Crystal; Space group; Functional; Result
La(H2PO2)3; P-1; r2SCAN meta-GGA; "per-atom electron population of the occupied P(3p) states 1.9; centre of gravity of the occupied P 3p states with respect to the top of the valence band -4.87 eV; per-atom electron population of the occupied O(2p) states 4.9; centre of gravity of the occupied O 2p states with respect to the top of the valence band -2.30 eV"
CuIrSiS4; Imma; r2SCAN meta-GGA; "per-atom electron population of the occupied Cu(3d) states 9.7; centre of gravity of the occupied Cu 3d states with respect to the top of the valence band -1.84 eV; per-atom electron population of the occupied Si(3p) states 2.2; per-atom electron population of the occupied Ir(5d) states 7.6; centre of gravity of the occupied Ir 5d states with respect to the top of the valence band -2.88 eV; per-atom electron population of the occupied S(3p) states 4.5"
Ce3Nd4PmN8; R-3m; r2SCAN meta-GGA; "per-atom electron population of the occupied Ce(5d) states 1.6; DOS-weighted average of E − E_F over occupied Ce 5d states -2.86 eV; per-atom electron population of the occupied Ce(4f) states 1.0; DOS-weighted average of E − E_F over occupied Ce 4f states -1.09 eV; per-atom electron population of the occupied Nd(5d) states 1.5; DOS-weighted average of E − E_F over occupied Nd 5d states -2.68 eV"
Y2Pd3Ag2; C2/m; r2SCAN meta-GGA; "per-atom electron population of the occupied Y(4d) states 2.1; DOS-weighted average of E − E_F over occupied Y 4d states -2.51 eV; per-atom electron population of the occupied Pd(4d) states 9.4; DOS-weighted average of E − E_F over occupied Pd 4d states -2.86 eV; per-atom electron population of the occupied Ag(4d) states 9.8; DOS-weighted average of E − E_F over occupied Ag 4d states -4.97 eV"
YMgPd2; Fm-3m; r2SCAN meta-GGA; "per-atom electron population of the occupied Y(4d) states 2.1; DOS-weighted average of E − E_F over occupied Y 4d states -2.67 eV; per-atom electron population of the occupied Pd(4d) states 9.4; DOS-weighted average of E − E_F over occupied Pd 4d states -3.26 eV"
SrAc3Fe4O12; Amm2; r²SCAN+U; "per-atom electron population of the occupied Fe(3d) states 5.6; DOS-weighted average of E − E_F over occupied Fe 3d states -6.00 eV; per-atom electron population of the occupied Ac(6d) states 1.1; DOS-weighted average of E − E_F over occupied Ac 6d states -3.34 eV; per-atom electron population of the occupied Ac(5f) states 0.4; DOS-weighted average of E − E_F over occupied Ac 5f states -3.03 eV"
MnFeAlB2; Amm2; r2SCAN meta-GGA; "per-atom electron population of the occupied Mn(3d) states 6.0; DOS-weighted average of E − E_F over occupied Mn 3d states -2.44 eV; per-atom electron population of the occupied Fe(3d) states 6.9; DOS-weighted average of E − E_F over occupied Fe 3d states -2.77 eV; per-atom electron population of the occupied Al(3p) states 2.2; DOS-weighted average of E − E_F over occupied Al 3p states -4.72 eV"
HfNiCuAl; F-43m; r2SCAN meta-GGA; "per-atom electron population of the occupied Hf(5d) states 3.4; DOS-weighted average of E − E_F over occupied Hf 5d states -2.79 eV; per-atom electron population of the occupied Ni(3d) states 8.8; DOS-weighted average of E − E_F over occupied Ni 3d states -2.07 eV; per-atom electron population of the occupied Cu(3d) states 9.7; DOS-weighted average of E − E_F over occupied Cu 3d states -3.72 eV"